{"compound": "La3AuGa2", "space_group": "P4/mmm", "method": "PET-OMat-S (machine-learned potential)", "bulk modulus B [GPa]": 54}